DFT results

Task: estimate the r2SCAN result for cubic Sc3InO [Pm-3m, #221].
Answer: calculated bandgap energy 0.00 eV